{"compound": "AlBiMgTe", "space_group": "R3m", "method": "G₀W₀@r2SCAN", "G₀W₀ valence-band complexity factor": 2.9, "G₀W₀ quasiparticle hole mass in the direction of smallest mass [m_0]": 0.09, "G0W0 hole effective mass along the heaviest direction [m_0]": 3.72, "assured N_v*K* for holes from single-shot GW": 2.9, "assured DOS mass m_d* for holes from G₀W₀ [m_0]": 0.27}
{"compound": "GeS3Sc", "space_group": "P-31m", "method": "G₀W₀@r2SCAN", "G₀W₀ valence-band complexity factor": 5.1, "G₀W₀ quasiparticle hole mass in the direction of smallest mass [m_0]": 1.05, "G0W0 hole effective mass along the heaviest direction [m_0]": 2.55, "assured N_v*K* for holes from single-shot GW": 5.1, "assured DOS mass m_d* for holes from G₀W₀ [m_0]": 5.11}
{"compound": "InO3Sc", "space_group": "R-3", "method": "G₀W₀@r2SCAN", "G₀W₀ valence-band complexity factor": 9.1, "G₀W₀ quasiparticle hole mass in the direction of smallest mass [m_0]": 2.29, "G0W0 hole effective mass along the heaviest direction [m_0]": 2.38, "assured N_v*K* for holes from single-shot GW": 7.8, "assured DOS mass m_d* for holes from G₀W₀ [m_0]": 8.01}
{"compound": "PbS3SeSr3", "space_group": "P4/mmm", "method": "G₀W₀@r2SCAN", "G₀W₀ valence-band complexity factor": 0.9, "G₀W₀ quasiparticle hole mass in the direction of smallest mass [m_0]": 0.11, "G0W0 hole effective mass along the heaviest direction [m_0]": 0.21, "assured N_v*K* for holes from single-shot GW": 0.9, "assured DOS mass m_d* for holes from G₀W₀ [m_0]": 0.16}
{"compound": "ordered Ga0.875Al0.125Sb0.5As0.5", "space_group": "Pm", "method": "G₀W₀@r2SCAN", "G₀W₀ valence-band complexity factor": 2.6, "G₀W₀ quasiparticle hole mass in the direction of smallest mass [m_0]": 0.08, "G0W0 hole effective mass along the heaviest direction [m_0]": 11.63, "assured N_v*K* for holes from single-shot GW": 2.6, "assured DOS mass m_d* for holes from G₀W₀ [m_0]": 0.38}
{"compound": "AsB2P", "space_group": "P-4m2", "method": "G₀W₀@r2SCAN", "G₀W₀ valence-band complexity factor": 1.1, "G₀W₀ quasiparticle hole mass in the direction of smallest mass [m_0]": 0.36, "G0W0 hole effective mass along the heaviest direction [m_0]": 0.40, "assured N_v*K* for holes from single-shot GW": 1.1, "assured DOS mass m_d* for holes from G₀W₀ [m_0]": 0.41}
{"compound": "O12Ra4SnTi2Zr", "space_group": "P6_3mc", "method": "G₀W₀@r2SCAN", "G₀W₀ valence-band complexity factor": 1.0, "assured N_v*K* for holes from single-shot GW": 1.0, "assured DOS mass m_d* for holes from G₀W₀ [m_0]": 3.87}
{"compound": "wurtzite GaSb", "space_group": "P6_3mc", "method": "G₀W₀@r2SCAN", "G₀W₀ valence-band complexity factor": 0.9, "G₀W₀ quasiparticle hole mass in the direction of smallest mass [m_0]": 0.16, "G0W0 hole effective mass along the heaviest direction [m_0]": 0.70, "assured N_v*K* for holes from single-shot GW": 0.9, "assured DOS mass m_d* for holes from G₀W₀ [m_0]": 0.21}
{"compound": "Se6Si2SnZr", "space_group": "C2", "method": "G₀W₀@r2SCAN", "G₀W₀ valence-band complexity factor": 3.9, "G₀W₀ quasiparticle hole mass in the direction of smallest mass [m_0]": 0.56, "G0W0 hole effective mass along the heaviest direction [m_0]": 1.42, "assured N_v*K* for holes from single-shot GW": 3.9, "assured DOS mass m_d* for holes from G₀W₀ [m_0]": 1.95}
{"compound": "GeO3Zn ilmenite", "method": "G₀W₀@r2SCAN", "G₀W₀ valence-band complexity factor": 5.9, "G₀W₀ quasiparticle hole mass in the direction of smallest mass [m_0]": 1.96, "G0W0 hole effective mass along the heaviest direction [m_0]": 3.37, "assured N_v*K* for holes from single-shot GW": 5.9, "assured DOS mass m_d* for holes from G₀W₀ [m_0]": 8.84}
{"compound": "B2S4Zn", "space_group": "I-4", "method": "G₀W₀@r2SCAN", "G₀W₀ valence-band complexity factor": 2.4, "G₀W₀ quasiparticle hole mass in the direction of smallest mass [m_0]": 0.99, "G0W0 hole effective mass along the heaviest direction [m_0]": 1.01, "assured N_v*K* for holes from single-shot GW": 2.2, "assured DOS mass m_d* for holes from G₀W₀ [m_0]": 1.62}
{"compound": "defect chalcopyrite CdAl2S4", "space_group": "I-4", "method": "G₀W₀@r2SCAN", "G₀W₀ valence-band complexity factor": 6.2, "G₀W₀ quasiparticle hole mass in the direction of smallest mass [m_0]": 2.28, "G0W0 hole effective mass along the heaviest direction [m_0]": 2.46, "assured N_v*K* for holes from single-shot GW": 2.6, "assured DOS mass m_d* for holes from G₀W₀ [m_0]": 4.23}
{"compound": "Nb2O6Pb", "space_group": "P-31m", "method": "G₀W₀@r2SCAN", "G₀W₀ valence-band complexity factor": 1.0, "G₀W₀ quasiparticle hole mass in the direction of smallest mass [m_0]": 0.56, "G0W0 hole effective mass along the heaviest direction [m_0]": 0.65, "assured N_v*K* for holes from single-shot GW": 1.0, "assured DOS mass m_d* for holes from G₀W₀ [m_0]": 0.60}
{"compound": "HfO2", "space_group": "Pmn2_1", "method": "G₀W₀@r2SCAN", "G₀W₀ valence-band complexity factor": 1.9, "G₀W₀ quasiparticle hole mass in the direction of smallest mass [m_0]": 1.74, "G0W0 hole effective mass along the heaviest direction [m_0]": 12.31, "assured N_v*K* for holes from single-shot GW": 1.7, "assured DOS mass m_d* for holes from G₀W₀ [m_0]": 3.34}
{"compound": "Ge2O3", "space_group": "R-3c", "method": "G₀W₀@r2SCAN", "G₀W₀ valence-band complexity factor": 1.3, "G₀W₀ quasiparticle hole mass in the direction of smallest mass [m_0]": 0.24, "G0W0 hole effective mass along the heaviest direction [m_0]": 0.88, "assured N_v*K* for holes from single-shot GW": 1.3, "assured DOS mass m_d* for holes from G₀W₀ [m_0]": 0.55}
{"compound": "ordered Ge0.75Si0.25O2", "space_group": "Cmmm", "method": "G₀W₀@r2SCAN", "G₀W₀ valence-band complexity factor": 1.0, "G₀W₀ quasiparticle hole mass in the direction of smallest mass [m_0]": 1.20, "G0W0 hole effective mass along the heaviest direction [m_0]": 1.77, "assured N_v*K* for holes from single-shot GW": 1.0, "assured DOS mass m_d* for holes from G₀W₀ [m_0]": 1.35}
{"compound": "chalcopyrite ZnGeSb2", "space_group": "I-42d", "method": "G₀W₀@r2SCAN", "G₀W₀ valence-band complexity factor": 1.0, "G₀W₀ quasiparticle hole mass in the direction of smallest mass [m_0]": 0.27, "G0W0 hole effective mass along the heaviest direction [m_0]": 0.30, "assured N_v*K* for holes from single-shot GW": 1.0, "assured DOS mass m_d* for holes from G₀W₀ [m_0]": 0.28}
{"compound": "ordered BaHf0.5Ti0.5O3", "space_group": "Fm-3m", "method": "G₀W₀@r2SCAN", "G₀W₀ valence-band complexity factor": 4.8, "G₀W₀ quasiparticle hole mass in the direction of smallest mass [m_0]": 1.93, "G0W0 hole effective mass along the heaviest direction [m_0]": 1.93, "assured N_v*K* for holes from single-shot GW": 3.7, "assured DOS mass m_d* for holes from G₀W₀ [m_0]": 4.16}